Relaxed structures from a DFT study of these cases:
- the reaction Si(dmae)2* + Hdmae(g) → Si(dmae)3* + H* (on O) (dmae = 2-dimethylaminoethoxide) at a top Si atom (originally bonded to 4 O) on amorphous SiO2 with 1.4 free OH per nm²
- a top Si atom (originally bonded to 4 O) carrying 2 dmae (the surface has 2 H on its O atoms; dmae = 2-dimethylaminoethoxide) on amorphous SiO2 with 1.4 free OH per nm²
- a top Si atom (originally bonded to 4 O) carrying 3 dmae (the surface has 3 H on its O atoms; dmae = 2-dimethylaminoethoxide) on amorphous SiO2 with 1.4 free OH per nm²

They can include metastable forms and reference structures, such as a clean host or a free molecule. Learned potentials proposed many of the starting structures, and made any amorphous part.

A slab (C12H41N3O61Si29), relaxed in r2SCAN+rVV10 with the first 34 atoms held:
146
Lattice="12.0481 0 0 -0.1842 12.0409 0 0 0 30" pbc="T T F"
H 6.495 8.504 6
H 1.397 2.37 6.221
H 5.891 4.253 6.189
H 11.44 11.547 6.235
O 0.269 11.591 6.618
O 0.771 2.226 6.933
O 8.161 3.645 7.092
H 10.633 4.226 7.212
Si 6.606 3.958 7.436
Si 6.571 8.685 7.449
Si 0.771 0.764 7.654
O 7.192 10.182 7.744
H 2.94 4.14 7.884
Si 9.444 3.98 8.027
O 5.941 2.668 8.148
O 7.549 7.546 8.092
O 5.076 8.57 8.086
O 2.237 0.405 8.21
O 6.488 5.182 8.481
O 9.145 0.083 8.704
O 11.695 0.874 8.784
O 9.067 5.368 8.81
O 3.884 10.753 8.875
O 9.703 2.679 8.951
Si 7.654 6.183 8.968
Si 7.948 10.878 9.001
Si 3.326 0.06 9.346
Si 10.2 1.178 9.301
Si 4.285 9.267 9.312
O 8.806 9.659 9.647
O 2.968 8.441 9.835
O 6.863 11.426 10.101
O 5.329 9.28 10.562
O 2.308 11.819 10.685
Si 3.003 4.284 9.375
Si 5.352 2.481 9.617
O 3.071 5.876 9.56
O 4.476 1.137 9.65
O 4.371 3.688 10.022
O 1.774 3.643 10.236
O 6.709 2.498 10.471
O 7.363 6.413 10.55
Si 2.884 7.047 10.628
O 10.355 1.041 10.889
O 1.456 6.901 11.338
Si 9.162 9.478 11.253
O 10.642 9.993 11.629
O 9.102 3.194 11.708
O 4.139 7.107 11.669
Si 7.11 11.572 11.693
Si 7.649 2.49 11.754
O 11.732 3.113 11.751
Si 1.276 3.33 11.762
O 9.024 7.937 11.787
Si 5.046 8.433 11.936
O 8.042 0.929 12.038
Si 10.41 2.233 11.999
Si 7.705 6.996 12.015
O 8.056 10.329 12.078
Si 2.02 0.29 12.162
O 1.996 1.936 12.261
H 10.841 6.825 12.528
O 6.463 7.929 12.533
O 0.353 11.778 12.509
O 1.549 4.657 12.706
Si 0.954 6.203 12.721
O 5.832 11.692 12.677
O 11.394 6.071 12.762
O 6.745 3.087 12.926
O 4.275 9.372 12.97
Si 11.286 10.679 12.973
O 7.914 5.884 13.177
O 2.895 11.714 13.237
O 10.392 1.565 13.446
O 0.052 9.495 13.752
O 1.503 7.219 13.881
O 10.078 11.264 13.879
Si 3.625 10.458 13.975
Si 6.07 11.995 14.297
Si 9.329 0.599 14.368
H 3.223 4.051 14.437
H 6.089 7.349 14.439
Si 7.029 2.7 14.477
Si 1.169 8.661 14.601
O 7.668 11.718 14.582
O 8.475 2.061 14.712
Si 7.463 5.652 14.748
O 5.951 1.495 14.791
O 2.495 9.612 14.782
O 4.861 11.051 14.901
O 6.205 6.634 15.075
H 12.017 0.672 15.239
O 6.943 4.154 15.187
H 10.739 3.036 15.292
H 2.733 1.97 15.363
H 0.455 2.927 15.381
C 3.408 4.48 15.42
H 3.13 5.534 15.378
H 4.485 4.418 15.641
H 10.608 5.85 15.717
O 8.759 5.996 15.667
C 11.572 2.675 15.898
H 10.815 10.669 16.021
N 10.125 0.571 16.137
C 11.513 1.167 16.069
O 11.503 5.8 16.113
O 0.613 8.345 16.086
H 0.192 7.465 16.161
C 2.914 2.351 16.371
N 2.614 3.774 16.422
H 9.113 10.705 16.509
H 3.966 2.13 16.619
H 8.506 6.168 16.632
C 10.077 11.199 16.614
H 7.448 8.419 16.805
H 9.219 2.335 16.912
H 12.02 0.901 17
H 2.272 1.815 17.075
H 8.328 0.826 17.204
C 9.313 1.287 17.166
O 11.566 3.291 17.181
H 2.254 6.295 17.179
H 5.899 6.72 17.385
Si 11.597 4.889 17.471
H 9.03 8.502 17.589
C 2.891 4.302 17.75
C 7.981 8.246 17.74
H 10.383 11.217 17.66
H 3.979 4.448 17.897
C 2.173 5.607 18.027
H 9.815 1.19 18.129
N 7.865 6.836 18.109
C 6.456 6.475 18.287
O 10.29 5.131 18.419
O 0.805 5.397 18.35
H 2.555 3.576 18.495
H 6.381 5.402 18.465
H 10.514 7.199 18.525
H 7.563 8.904 18.518
H 2.622 6.094 18.896
C 10.096 6.361 19.099
H 6.009 7.007 19.141
C 8.616 6.547 19.336
H 8.234 5.614 19.755
H 10.619 6.336 20.061
H 8.45 7.342 20.082

A slab (C12H41N3O61Si29), relaxed in r2SCAN+rVV10 with the first 34 atoms held:
146
Lattice="12.0481 0 0 -0.1842 12.0409 0 0 0 30" pbc="T T F"
H 6.495 8.504 6
H 1.397 2.37 6.221
H 5.891 4.253 6.189
H 11.44 11.547 6.235
O 0.269 11.591 6.618
O 0.771 2.226 6.933
O 8.161 3.645 7.092
H 10.633 4.226 7.212
Si 6.606 3.958 7.436
Si 6.571 8.685 7.449
Si 0.771 0.764 7.654
O 7.192 10.182 7.744
H 2.94 4.14 7.884
Si 9.444 3.98 8.027
O 5.941 2.668 8.148
O 7.549 7.546 8.092
O 5.076 8.57 8.086
O 2.237 0.405 8.21
O 6.488 5.182 8.481
O 9.145 0.083 8.704
O 11.695 0.874 8.784
O 9.067 5.368 8.81
O 3.884 10.753 8.875
O 9.703 2.679 8.951
Si 7.654 6.183 8.968
Si 7.948 10.878 9.001
Si 3.326 0.06 9.346
Si 10.2 1.178 9.301
Si 4.285 9.267 9.312
O 8.806 9.659 9.647
O 2.968 8.441 9.835
O 6.863 11.426 10.101
O 5.329 9.28 10.562
O 2.308 11.819 10.685
Si 3.001 4.284 9.374
Si 5.351 2.482 9.617
O 3.067 5.876 9.564
O 4.476 1.137 9.651
O 4.368 3.688 10.022
O 1.77 3.639 10.23
O 6.703 2.504 10.478
O 7.363 6.412 10.55
Si 2.88 7.049 10.629
O 10.354 1.038 10.889
O 1.449 6.908 11.336
Si 9.163 9.478 11.252
O 10.644 9.99 11.626
O 11.728 3.11 11.747
O 9.101 3.192 11.711
O 4.134 7.109 11.671
Si 7.111 11.572 11.693
Si 7.648 2.49 11.758
Si 1.271 3.331 11.756
O 9.023 7.938 11.788
Si 5.045 8.433 11.936
O 8.042 0.929 12.036
Si 10.409 2.23 11.997
Si 7.705 6.995 12.015
O 8.057 10.33 12.078
Si 2.021 0.292 12.162
O 1.993 1.939 12.259
H 10.837 6.836 12.531
O 6.461 7.925 12.534
O 0.355 11.777 12.508
O 1.539 4.661 12.694
Si 0.949 6.207 12.718
O 5.835 11.696 12.681
O 11.388 6.08 12.762
O 6.751 3.084 12.938
O 4.277 9.377 12.969
Si 11.291 10.673 12.969
O 7.917 5.884 13.177
O 2.897 11.719 13.238
O 10.396 1.557 13.443
O 0.058 9.491 13.746
O 1.509 7.217 13.879
O 10.083 11.255 13.878
Si 3.627 10.461 13.974
H 3.286 3.588 14.281
Si 6.076 11.994 14.301
Si 9.338 0.59 14.367
Si 7.046 2.695 14.487
H 6.087 7.335 14.456
Si 1.174 8.658 14.6
O 7.674 11.711 14.583
O 8.489 2.05 14.72
O 5.964 1.493 14.804
H 3.278 5.273 14.825
Si 7.483 5.651 14.752
O 2.496 9.614 14.779
O 4.862 11.053 14.902
C 3.509 4.249 15.118
O 6.221 6.624 15.094
H 12.03 0.629 15.216
O 6.982 4.149 15.198
H 10.787 3.01 15.283
H 4.584 4.188 15.338
H 0.5 2.882 15.352
H 2.666 1.866 15.68
H 10.614 5.852 15.723
O 8.784 6.006 15.659
C 11.621 2.638 15.879
H 10.801 10.64 16.015
N 10.147 0.557 16.134
C 11.543 1.131 16.052
O 11.519 5.777 16.09
O 0.61 8.345 16.08
H 0.249 7.441 16.172
N 2.705 3.87 16.276
H 9.105 10.711 16.522
C 2.906 2.458 16.566
H 8.542 6.188 16.623
C 10.08 11.185 16.614
H 3.953 2.233 16.838
H 7.602 8.48 16.777
H 9.267 2.336 16.906
H 0.011 0.856 16.975
H 3.16 5.735 17.064
H 8.363 0.84 17.215
C 9.354 1.289 17.166
O 11.636 3.256 17.165
H 2.256 2.136 17.382
C 3.085 4.7 17.409
Si 11.642 4.857 17.434
H 5.983 6.881 17.412
H 9.217 8.474 17.493
C 8.161 8.293 17.695
H 10.397 11.201 17.657
H 4.085 4.409 17.793
H 9.863 1.192 18.125
N 7.963 6.903 18.102
O 0.901 5.358 18.242
C 6.539 6.638 18.315
O 10.337 5.119 18.386
H 6.4 5.579 18.535
H 10.632 7.179 18.497
H 7.819 8.996 18.471
C 2.097 4.662 18.554
H 1.867 3.632 18.845
C 10.188 6.354 19.07
H 6.141 7.229 19.154
C 8.718 6.593 19.32
H 2.538 5.163 19.42
H 8.305 5.678 19.748
H 10.715 6.309 20.03
H 8.592 7.398 20.064

A slab (C12H41N3O61Si29), relaxed in r2SCAN+rVV10 with the first 34 atoms held:
146
Lattice="12.0481 0 0 -0.1842 12.0409 0 0 0 30" pbc="T T F"
H 6.495 8.504 6
H 1.397 2.37 6.221
H 5.891 4.253 6.189
H 11.44 11.547 6.235
O 0.269 11.591 6.618
O 0.771 2.226 6.933
O 8.161 3.645 7.092
H 10.633 4.226 7.212
Si 6.606 3.958 7.436
Si 6.571 8.685 7.449
Si 0.771 0.764 7.654
O 7.192 10.182 7.744
H 2.94 4.14 7.884
Si 9.444 3.98 8.027
O 5.941 2.668 8.148
O 7.549 7.546 8.092
O 5.076 8.57 8.086
O 2.237 0.405 8.21
O 6.488 5.182 8.481
O 9.145 0.083 8.704
O 11.695 0.874 8.784
O 9.067 5.368 8.81
O 3.884 10.753 8.875
O 9.703 2.679 8.951
Si 7.654 6.183 8.968
Si 7.948 10.878 9.001
Si 3.326 0.06 9.346
Si 10.2 1.178 9.301
Si 4.285 9.267 9.312
O 8.806 9.659 9.647
O 2.968 8.441 9.835
O 6.863 11.426 10.101
O 5.329 9.28 10.562
O 2.308 11.819 10.685
Si 3 4.283 9.373
Si 5.353 2.481 9.618
O 3.07 5.875 9.558
O 4.479 1.136 9.652
O 4.364 3.683 10.024
O 1.763 3.638 10.227
O 6.713 2.51 10.471
O 7.357 6.396 10.553
Si 2.878 7.046 10.627
O 10.385 1.067 10.889
O 1.451 6.88 11.338
Si 9.158 9.477 11.254
O 10.633 10.008 11.622
O 9.11 3.211 11.715
O 4.128 7.11 11.672
Si 7.115 11.581 11.691
Si 7.652 2.499 11.756
O 11.728 3.181 11.799
Si 1.297 3.337 11.765
O 8.991 7.949 11.769
Si 5.044 8.431 11.938
O 8.059 0.939 12.024
Si 10.42 2.248 12.002
Si 7.703 6.996 12.014
O 8.055 10.34 12.081
Si 2.013 0.287 12.159
O 1.985 1.932 12.252
H 10.963 5.415 12.402
O 6.448 7.907 12.547
O 0.338 11.796 12.497
O 1.622 4.654 12.698
Si 0.987 6.193 12.74
O 5.835 11.717 12.671
O 6.746 3.086 12.929
O 11.427 6.114 12.871
O 4.275 9.382 12.965
Si 11.278 10.687 12.963
O 7.931 5.88 13.174
O 2.884 11.715 13.239
O 10.394 1.579 13.446
O 0.066 9.534 13.753
O 1.505 7.237 13.876
O 10.072 11.277 13.872
Si 3.623 10.46 13.973
Si 6.069 12.007 14.293
Si 9.324 0.609 14.361
Si 7.021 2.714 14.488
H 3.768 3.314 14.514
H 6.223 7.388 14.524
Si 1.165 8.677 14.594
O 7.666 11.729 14.581
O 8.473 2.072 14.713
O 5.949 1.503 14.792
Si 7.558 5.641 14.764
O 2.499 9.615 14.789
O 4.859 11.063 14.894
H 3.922 4.966 15.138
H 12.024 0.525 15.197
H 0.595 2.729 15.231
H 10.895 2.967 15.2
H 2.37 4.122 15.245
O 6.943 4.176 15.177
O 6.429 6.733 15.201
C 3.459 3.992 15.314
O 8.927 5.835 15.622
H 10.682 5.759 15.647
C 11.717 2.569 15.796
C 11.566 1.075 16.018
H 3.684 1.474 16.018
O 11.613 5.746 15.958
H 10.695 10.62 16.017
N 10.146 0.577 16.122
H 0.245 7.432 16.109
O 0.574 8.352 16.065
N 3.911 3.458 16.587
H 8.823 6.091 16.596
H 9.016 10.786 16.559
C 10.015 11.21 16.623
H 8.186 8.39 16.672
C 3.399 2.131 16.842
H 0.025 0.806 16.948
H 2.299 2.09 16.949
H 9.361 2.41 16.861
C 9.402 1.367 17.147
O 11.781 3.231 17.055
H 8.392 0.968 17.218
Si -0.038 4.832 17.241
H 9.838 8.404 17.297
H 4.163 5.345 17.394
O 1.522 5.215 17.456
H 6.57 6.905 17.521
C 8.792 8.256 17.568
C 3.79 4.366 17.711
H 10.355 11.224 17.66
H 3.838 1.733 17.761
H 9.919 1.268 18.102
N 8.591 6.902 18.087
C 2.414 4.549 18.346
H 8.503 9.015 18.313
C 7.174 6.698 18.403
H 11.281 7.221 18.364
H 4.45 4.005 18.514
O 11.076 5.151 18.539
H 2.002 3.577 18.644
H 7.017 5.661 18.703
C 10.874 6.462 19.043
H 6.848 7.357 19.222
H 2.525 5.155 19.253
C 9.397 6.681 19.294
H 9.017 5.788 19.795
H 11.406 6.56 19.995
H 9.266 7.531 19.986

A slab (C12H41N3O61Si29), relaxed in r2SCAN+rVV10 with the first 34 atoms held:
146
Lattice="12.0481 0 0 -0.1842 12.0409 0 0 0 30" pbc="T T F"
H 6.495 8.504 6
H 1.397 2.37 6.221
H 5.891 4.253 6.189
H 11.44 11.547 6.235
O 0.269 11.591 6.618
O 0.771 2.226 6.933
O 8.161 3.645 7.092
H 10.633 4.226 7.212
Si 6.606 3.958 7.436
Si 6.571 8.685 7.449
Si 0.771 0.764 7.654
O 7.192 10.182 7.744
H 2.94 4.14 7.884
Si 9.444 3.98 8.027
O 5.941 2.668 8.148
O 7.549 7.546 8.092
O 5.076 8.57 8.086
O 2.237 0.405 8.21
O 6.488 5.182 8.481
O 9.145 0.083 8.704
O 11.695 0.874 8.784
O 9.067 5.368 8.81
O 3.884 10.753 8.875
O 9.703 2.679 8.951
Si 7.654 6.183 8.968
Si 7.948 10.878 9.001
Si 3.326 0.06 9.346
Si 10.2 1.178 9.301
Si 4.285 9.267 9.312
O 8.806 9.659 9.647
O 2.968 8.441 9.835
O 6.863 11.426 10.101
O 5.329 9.28 10.562
O 2.308 11.819 10.685
Si 3.008 4.286 9.37
O 3.116 5.878 9.539
O 4.482 1.131 9.648
Si 5.354 2.477 9.619
O 4.363 3.674 10.027
O 1.761 3.669 10.228
O 6.704 2.504 10.485
O 7.354 6.416 10.546
Si 2.883 7.04 10.608
O 10.364 1.048 10.895
O 1.429 6.861 11.259
Si 9.15 9.475 11.254
O 10.634 9.99 11.62
O 9.113 3.188 11.712
O 4.113 7.112 11.679
Si 7.101 11.573 11.692
Si 7.662 2.485 11.757
O 11.739 3.107 11.787
Si 1.279 3.344 11.756
O 9.011 7.936 11.793
Si 5.037 8.431 11.938
O 8.051 0.922 12.037
Si 10.416 2.224 12.027
Si 7.691 6.992 12.015
O 8.035 10.321 12.076
Si 2.013 0.307 12.152
O 2.01 1.952 12.24
H 10.821 6.816 12.527
O 6.448 7.918 12.541
O 0.338 11.805 12.485
O 5.798 11.728 12.644
O 1.563 4.676 12.695
Si 0.949 6.217 12.674
O 11.393 6.077 12.761
O 6.786 3.073 12.951
O 4.266 9.389 12.956
Si 11.277 10.7 12.95
O 7.903 5.869 13.16
O 2.878 11.731 13.233
O 10.365 1.579 13.493
O 1.531 7.288 13.765
O 0.044 9.54 13.761
O 10.055 11.273 13.838
Si 3.612 10.472 13.956
Si 6.035 12.014 14.266
Si 9.294 0.567 14.374
Si 7.046 2.698 14.508
O 7.625 11.702 14.518
H 6.311 7.42 14.619
Si 1.174 8.679 14.556
H 1.921 3.388 14.702
O 5.94 1.507 14.798
O 8.472 2.031 14.811
Si 7.595 5.618 14.762
O 2.489 9.632 14.772
O 4.841 11.069 14.884
H 2.715 5.614 15.001
O 6.932 4.16 15.2
O 6.472 6.703 15.241
H 3.567 3.009 15.259
H 11.349 5.611 15.534
O 9.015 5.768 15.519
H 10.836 2.97 15.565
C 2.526 3.138 15.57
H 11.878 0.766 15.734
O 0.238 5.464 15.745
H 10.917 10.582 15.944
H 2.161 2.215 16.014
H 4.17 5.267 15.961
C 3.088 5.429 16.001
O 0.628 8.285 16.026
H 0.45 7.332 16.11
H 9.181 10.272 16.101
N 9.892 0.282 16.213
C 11.153 1.044 16.502
H 8.931 5.692 16.509
C 10.012 10.874 16.462
C 11 2.553 16.563
N 2.41 4.233 16.55
H 2.871 6.304 16.613
H 8.483 1.649 17.039
O 0.157 3.031 17.138
H 7.826 11.985 17.087
C 8.836 0.64 17.208
H 10.148 2.844 17.182
Si 0.402 4.674 17.202
H 11.527 0.697 17.47
H 10.145 10.738 17.536
H 6.311 6.224 17.631
O 10.935 5.186 17.749
H 4.112 3.797 17.757
C 3.02 3.858 17.834
H 7.99 7.831 17.919
H 6.627 4.525 18.003
H 2.624 2.879 18.111
H 9.26 0.544 18.209
N 8.271 5.795 18.235
C 6.836 5.551 18.31
H 9.633 7.38 18.394
O 1.212 5.218 18.549
C 8.576 7.181 18.569
H 8.723 3.841 18.709
C 2.559 4.909 18.829
H 3.163 5.82 18.759
C 8.98 4.839 19.08
C 10.488 5.02 19.066
H 6.45 5.698 19.333
H 10.939 4.142 19.55
H 8.331 7.419 19.618
H 10.778 5.888 19.672
H 2.638 4.533 19.853
H 8.629 4.898 20.128
